- IrSbS in Pca21, (100) surface, 12.1 Å film: GW (G₀W₀@r2SCAN) calculated band gap 0.8 eV